DFT results

Calculations on Na2(BF4)F (#141) with r²SCAN+rVV10 yield a lowest optic-mode frequency ω_opt,min of 50 cm^-1, a highest zone-centre vibrational frequency including the LO shift of 1146 cm^-1, a total width of the hyperbolic bands of 201 cm^-1 and a lowest IR-active phonon frequency of 107 cm^-1.